First-principles data

We ran rSCAN on Na₂SSeSr (P3̄m1) (SL with (m, n) = (4, 4)) and found that its computed Eg is 2.98 eV.